Q: What does r²SCAN+rVV10 give for the band of the O-H stretch of hydrogen-bonded OH bonded to Si (the lower in wavenumber of 2 such; one mode per cell) at the reacting site after the step O-H* + SiMe2(NMe2)2 → O-SiMe(NMe2)2* + CH4 on hydroxylated α-cristobalite SiO2(101) (single silanols, 4.9 OH/nm²) (cell covering 1.6 square nanometres) (remark: not checked against measurements; the product may have lower forms)?
A: The infrared intensity (per cell, field normal to the surface) is 1000 km/mol.

Q: What does HSE06 on r²SCAN geometries give for an O atom (bonded to 1 In and 2 Ga; to 1 In and 3 Ga without the defect; 2.96 Å from the defect) at interstitial H (charge +1; as a hydroxyl; nearest metals Ga at 2.5 Å, Ga at 2.6 Å, Ga at 2.7 Å, In at 2.8 Å and Zn at 2.8 Å) in amorphous InGaZnO4 (cooled at 270 K/ps) (remark: such values missed their lab check; a learned potential made the glass)?
A: The quadrupole coupling C_Q of ¹⁷O is 4.05 MHz.

Q: What does HSE06//r²SCAN+rVV10 give for amorphous HfO2 with 10.0 HCl nm⁻² adsorbed on the clean surface (simulation cell with a 1.20 nm² cross-section parallel to the surface) (remark: a rebuilt layer, which a real surface needn't reach; one patch of a glass that a learned potential made)?
A: The highest occupied level of the slab's upper half (relative to vacuum) is -8.76 eV and the lowest unoccupied level of the slab's upper half (relative to vacuum) is -3.28 eV.

Q: What does RPBE//r²SCAN+rVV10 give for the reaction SiH3Cl(g) → SiH2Cl* + H* (dissociative adsorption) at the two atoms of the upper terrace's last dimer (bare Si and bare Si) on clean Si(001)-(2×1) surface with rebonded SB step edges (cell cross-section 4.73 nm² parallel to the surface) (remark: r2SCAN+rVV10 missed its lab check on barriers; the steps were kept buckled, though a level form with spins is lower in some methods)?
A: The activation barrier (from the adsorbed state) is 0.00 eV, the transition-state energy (relative to the separated reactants) is 0.13 eV, the reverse barrier is 1.74 eV and the overall barrier (largest rise from any state to a later one) is 0.13 eV.

Q: What does rev-vdW-DF2 give for cyclo[C(CH2CH3)CH2CH2CHCH] adsorbed on Ru(10-11)?
A: The net Bader charge on the adsorbate is -0.40 e, the work function change on adsorption (one adsorbate per 0.93 nm²) is -1.16 eV and the highest harmonic wavenumber of the adsorbate is 3010 cm-1.

Task: estimate the optB88-vdW//rev-vdW-DF2 result for the reaction CH2CH* → CH2C* + H* on Mo(321) (remark: the same calculation in rev-vdW-DF2 missed its lab check).
Answer: activation barrier from the adsorbed reactant 0.40 eV